Computed values

compound  case  theory  remark  ΔE for moving the solute from its most stable bulk Ir site to the segregation site (negative = downhill) [eV]
Al atom migration along the coincidence-matched Ir(111)/TiN(111) heterointerface with Ti-terminated TiN  domain-matched at 16:13 surface unit cells, 13.9° twist, TiN carrying strains of 0.8% and 0.8%  r²SCAN  this method missed its lab check; an idealized interface; metastable, as the host can rebuild around the defect  -0.04
S diffusion along the coincidence interface of Ir(111) with O-terminated α-quartz SiO2(0001)  matched at 13:4 surface cells, rotated by 13.9°, SiO2 strained by -0.4% and -0.4%  RPBE  the same calculation in r2SCAN missed its lab check; an idealized interface  -2.88